Mo (No. 229), ordered alloy with Bi substituting for 1 of 16 Mo atoms, neutral Mo15Bi cell of symmetry Pm-3m, in tension along [100], other stresses relaxed
functional: r2SCAN
strain energy at 1% tensile strain: 1.5 meV/atom
strain energy at 2.5% tensile strain: 9.0 meV/atom
strain energy at 5% tensile strain: 34.1 meV/atom
strain energy at 7.5% tensile strain: 71.5 meV/atom
strain energy at 10% tensile strain: 117.7 meV/atom
strain energy at 12.5% tensile strain: 168.3 meV/atom